crystal & system & functional & remark & ⁶⁷Zn quadrupolar coupling constant C_Q [MHz] & asymmetry parameter of the nuclear quadrupole interaction \\
\hline
amorphous In-Zn-O with In:Zn = 1:5 & Zn atom (bonded to 4 O; 2.32 Å from the defect) at an O vacancy holding two H (charge +2; as one H on metal and a hydroxyl; the missing O was bonded to 4 Zn; nearest metals Zn at 1.7 Å, Zn at 2.0 Å, Zn at 2.2 Å, Zn at 2.6 Å and In at 3.1 Å) & r2SCAN & such values missed their lab check; a learned potential made the glass; includes a lasting rearrangement of the glass & -14.4 & 0.86 \\